Simulation summary

Crystal; Space group; Case; Theory; Remark; Formation energy [eV]
Sc₆PtBi₂; P31m, #157; point defect Scᵢ×, 27-atom cell, from the pure elements; PBEsol; -; 2.34
Ga4PAsSb2; Pmm2; neutral As-on-Ga antisite (next to 2 P and 2 Sb), 32-atom cell, from the pure elements; PET-OMat-S (machine-learned potential); -; 1.31
Mo₄Cr; I4/m, #87; point defect Mo_Cr×, 25-atom cell, Mo-rich; TM; doubtful: it includes the strain energy of another functional's geometry; 0.09
Hg₂Zn₂S₃Se; Pm, #6; point defect Hg_Zn× (next to 2 S and 2 Se), 32-atom cell, from the pure elements; r2SCAN+D3(BJ)-ATM; doubtful: it includes the strain energy of another functional's geometry; 1.34
SrAsH; R3m, #160; point defect Oᵢ×, 48-atom cell, from the pure elements; PBEsol; -; -2.25
PdNi₃Se₆; R3, #146; point defect Pdᵢ×, 30-atom cell, from the pure elements; HSE06; doubtful: it includes the strain energy of another functional's geometry; -0.15
Y₈SiBi₃Te₄; R3̄m, #166; point defect V_Te× (site 2 of 2), 32-atom cell, from the pure elements; r2SCAN+rVV10; -; 4.26
Y₄Cu₂ZnGa; R3̄m, #166; point defect V_Y× (next to 4 Cu, 3 Ga and 1 Zn), 32-atom cell, from the pure elements; r2SCAN; doubtful; 2.27
VAl₄O₇; Cmcm, #63; point defect v_O× (site 3 of 3), 24-atom cell, from the pure elements; HSE06; -; 6.18
RhPdO2; R-3m; neutral Rh vacancy, 28-atom cell, from the pure elements; SevenNet-0 (machine-learned potential); -; 0.63
Mo4SSe5Te2; P1; neutral Se vacancy (site 5 of 5), 24-atom cell, from the pure elements; optB86b-vdW; doubtful: it includes the strain energy of another functional's geometry; 3.17
TiPtSe₃Te; P3m1, #156; point defect V_Se× (site 1 of 3), 24-atom cell, from the pure elements; MACE-MPA-0 (machine-learned potential); doubtful: it includes the strain energy of another functional's geometry; 1.90
ScOsGe; P6̄2m, #189; point defect Hᵢ×, 27-atom cell, from the pure elements; r2SCAN+SOC; doubtful: it includes the strain energy of another functional's geometry; 0.31
Al₆NAsSb₄; C2, #5; point defect V_Sb× (site 1 of 4), 36-atom cell, from the pure elements; MACE-MPA-0+D3(BJ) (machine-learned potential); -; 1.81
MgCd₂HgTe₄; Amm2, #38; point defect V_Mg×, 32-atom cell, from the pure elements; LDA; doubtful: it includes the strain energy of another functional's geometry; 3.56
Tl₅Te₃; I4/mcm, #140; point defect V_Tl× (6-fold site), 32-atom cell, Tl-rich; LDA; doubtful: it includes the strain energy of another functional's geometry; 1.49
ZrTa₂C₃; C2/c, #15; point defect V_Ta× (site 1 of 2), 36-atom cell, from the pure elements; HSE06; doubtful: it includes the strain energy of another functional's geometry; 5.71
InGa₇As₂Sb₆; P1, #1; point defect V_As× (next to 2 Ga and 2 In), 32-atom cell, from the pure elements; PBEsol; -; 2.21
Y₂CS; R3̄m, #166; point defect V_C×, 28-atom cell, from the pure elements; PET-OMat-S (machine-learned potential); -; 0.77
Zr₅Rh₂Pt; Fmmm, #69; point defect Bᵢ×, 32-atom cell, from the pure elements; PET-OMat-S (machine-learned potential); -; -0.06
Zr10CrSb4As; C2; neutral Zr vacancy (6-fold site), 32-atom cell, from the pure elements; r2SCAN+SOC; doubtful: it includes the strain energy of another functional's geometry; 0.99
Sr2Zn5Sn3; P4mm; neutral Sr vacancy (next to 4 Sn and 12 Zn), 30-atom cell, from the pure elements; LDA; doubtful: it includes the strain energy of another functional's geometry; 3.33
WMoGeSi₃; P4mm, #99; point defect Ge_Mo×, 24-atom cell, from the pure elements; SCAN; doubtful: it includes the strain energy of another functional's geometry; 5.79
Sc₄AuAg₂In; R3̄m, #166; point defect Au_Sc× (14-fold site), 32-atom cell, from the pure elements; mBEEF; doubtful: it includes the strain energy of another functional's geometry; 0.47
Cd₃Zn₄Se₇; R3, #146; point defect V_Zn× (site 2 of 2), 42-atom cell, from the pure elements; r2SCAN+D3(BJ)+SOC; doubtful: it includes the strain energy of another functional's geometry; 3.69
Ba₂SrReO₆; C2/m, #12; point defect V_Ba×, 30-atom cell, from the pure elements; r2SCAN; -; 3.53
ordered Sn₀.₆Ge₀.₄Se₂; P1̄, #2; point defect Ge_Sn× (site 2 of 2), 30-atom cell, from the pure elements; r2SCAN+D3(BJ); -; 0.93
ZrPt₃Se₅Te₃; P3m1, #156; point defect V_Se× (site 1 of 5), 36-atom cell, from the pure elements; PET-OMAD-S (machine-learned potential); doubtful: it includes the strain energy of another functional's geometry; 1.84
Zr₄AsN₂S; P6̄m2, #187; point defect Nᵢ×, 32-atom cell, from the pure elements; HSE06; doubtful: it includes the strain energy of another functional's geometry; 2.77
ZnBi₂MnO₆; R3, #146; point defect V_Bi× (site 2 of 2), 30-atom cell, from the pure elements; r2SCAN; -; 5.71
SrAlVO₅; C2/c, #15; point defect v_Sr×, 32-atom cell, from the pure elements; r2SCAN+rVV10; doubtful: it includes the strain energy of another functional's geometry; 9.78
SrPd2SnAs; P4/nmm; neutral Sn vacancy, 30-atom cell, from the pure elements; HSE06; doubtful: it includes the strain energy of another functional's geometry; 1.88